LaFe6Pd2InSb24 [R-3]
functional: r²SCAN
calculated E_gap: 0.37 eV

Ga3Ge2As3H4Cl4 [P3m1]
functional: r2SCAN+rVV10
atomic volume: 21.5 A^3/atom

ScGa2 [Cmcm], (130) surface
functional: r2SCAN+rVV10
surface energy per unit area: 1.08 J/m^2

rock-salt scandium nitride, temperature: 300, bands: hse06, carriers: holes, doping: 19
functional: AMSET without the carriers' screening of phonons (r2SCAN's bands fitted to HSE06's, with spin-orbit coupling)
S (AMSET, p = 10¹⁹ cm⁻³, T = 300 K): 230 μV K⁻¹
(S²σ)_max for hole doping (AMSET, T = 300 K): 20.7 μW/(cm K²)
doping-optimised p-type AMSET power factor along the most favourable axis at 300 K: 20.7 μW/(cm K²)
p-type power factor anisotropy at 300 K (AMSET, best-axis peak over worst-axis value at the same doping): 1.0
maximum p-type thermoelectric figure of merit at 300 K (assumed κ_L): 0.56

Au2In4Bi [R-3m]
functional: r²SCAN
heat of formation: -0.20 eV atom⁻¹

Na3SbSeS3 [R3c]
functional: r2SCAN+rVV10
shear modulus: 13 GPa
Young's modulus (Y): 33 GPa

Hf8Ti3Ta5Al12 [Cmm2]
functional: r2SCAN, quasi-harmonic to first order
α_V/3 at 300 K (r2SCAN): 7.4 ppm/°C
r²SCAN mean coefficient of linear thermal expansion (CLTE) between 300 and 1000 K: 7.9 ppm/°C
r2SCAN Grüneisen parameter γ at 300 K: 1.42
r2SCAN thermal pressure coefficient at 300 K: 3.06 MPa/K

Mg9Ni8O18 [P321]
functional: r2SCAN+U
bulk modulus K: 176 GPa

TlTbSe2 [R-3m]
functional: HSE
remark: 4f levels left out
calculated E_gap: 1.72 eV

Na5LiAl2F12 [R3]
functional: r²SCAN
calculated density: 2.99 g/cm3
decomposition energy (negative if stable): 17 meV per atom
cohesive energy per atom: 4.64 eV atom⁻¹

olivine-type Ca2GeS4
functional: r2SCAN+rVV10
atomic volume: 25.0 A^3/atom

Zn2SiAs3 [Imm2]
functional: r²SCAN
atomic volume: 21.5 A^3/atom